Formula	Method	Distance to the nearest Hf atom (at the easiest hop's saddle) [Å]	Height above the clean surface's outermost atom (at the easiest hop's saddle) [Å]	Magnitude of its Hirshfeld spin moment (at the easiest hop's saddle) [μB]
gold adatom on hafnium (0001)	PBEsol	2.65	1.99	0.00